Task: estimate the HSEsol result for the (100) facet of Pd8Au [I4/mmm] (slab thickness = 4.1 Å) (remark: doubtful: it includes the strain energy of another functional's geometry).
Answer: surface formation energy 1.79 J/m²

Q: What does DFT (LDA) give for the (110) facet of Y2CuGa [P4/mmm] (slab thickness = 12.1 Å) (remark: doubtful: it includes the strain energy of another functional's geometry)?
A: The surface formation energy is 1.23 J/m².